Simulation summary

[DFT (PBEsol)] HfNb2Ni6Ga3 in Immm (remark: doubtful: the cell and its end members may not have kept one structure): mixing enthalpy with respect to Fm-3m NbNi2Ga and Fm-3m HfNi2Ga = -5.513 meV per atom